formula; system; functional; remark; O K-edge absorption onset at a cross section of 0.25 Mb [eV]; O K-edge XAS centroid (528–548 eV) [eV]; photon energy of the 1st of 3 absorption maxima at the oxygen K edge [eV]; O K-edge XAS peak position (peak 2 of 3) [eV]; energy of the 3rd of 3 peaks in the O K-edge XAS spectrum [eV]
amorphous InGaZnO4 (cooled at 3 K/ps); O atom (neighbours Ga at 1.82 Å (which has 4 O), Zn at 1.94 Å (4 O), In at 2.07 Å (5 O)), defect-free, quenched sample 6, 1 eV broadening, energy scale calibrated to ZnO's measured peak; r2SCAN with a full core hole; "such values missed their lab check; a learned potential made the glass"; 532.22; 538.47; 535.4; 539.0; 545.6